## (001)-oriented PtPd8 surface in I4/mmm, film thickness 5.8 Å
PET-OMAD-S (machine-learned potential) results
γ_surf: 1.82 J m⁻²

## Ni3InC in R-3m, N substituting for C, 1 in 7
r2SCAN results
density of states within about 0.4 eV of the Fermi energy: 0.472 states/eV per atom

## Y3UBi4 in Pm-3m
HSE06 results
magnetization M: 0.38 μB per atom

## Ni3Sn2 in R-3m, (10-11) surface, 4.4 Å film
PBEsol results
γ_surf: 1.30 J m⁻²